First-principles data

Calculations on Ba2SiSe3S2 (Cm, #8) with MACE-MPA-0 (machine-learned potential) yield a ΘD (elastic) of 157.2 K.

With r2SCAN meta-GGA, we obtain for a neutral O interstitial in Nb5Au2 (I4/mmm) (35-atom cell, Nb-rich) an E_f of -3.79 eV.